| Crystal | Symmetry | Case | Theory | Remark | Result |
|---|---|---|---|---|---|
| Cd₂O₅U | C2/c, No. 15 | neutral uranium interstitial (Uᵢ), 32-atom cell | r2SCAN | - | net spin moment of the cell 6.001 μB; largest spin moment on one atom 1.635 μB |
| ordered FeCo₂Si₀.₂₅Ge₀.₇₅ | Pm3̄m, No. 221 | - | MS2 | doubtful: it includes the strain energy of another functional's geometry | formation energy -0.35 eV/atom |
| In₂Mg₃Pd₄ | P3̄m1, No. 164 | neutral indium vacancy (V_In), 36-atom cell | PBEsol | - | density of states within about 0.4 eV of the Fermi level 0.362 states/eV per atom |
| ordered Mg₀.₂Cd₀.₂Zn₀.₆Te | - | (010) thin film, about 9 Å thick (on the ordered crystal's own axes), with O for the outermost Te | r2SCAN | - | electron affinity 3.93 eV |
| FeMn₂Ni₄Pd₄Pt | P1, No. 1 | - | HSE06 | - | calculated band gap 0.00 eV |
| (112̄0) CGeSi₈ surface | R3m, No. 160 | 7.4 Å film | optB88-vdW | - | calculated band gap 0.00 eV |
| Hf2BiSb5 | Cm | - | r2SCAN | - | density 9.592 g/cm³; mean distance to the nearest neighbour 2.935 Å; lattice constant a 10.47 Å; lattice constant b 4.001 Å; lattice constant c 9.711 Å; β of the conventional cell 90.97 ° |
| Mo₅Ta₃ | Im3̄m, No. 229 | - | PET-OMat-S (machine-learned potential) | - | longitudinal speed of sound in a polycrystal 5.099 km/s; transverse speed of sound in a polycrystal 2.455 km/s; elastic Debye temperature 322.2 K |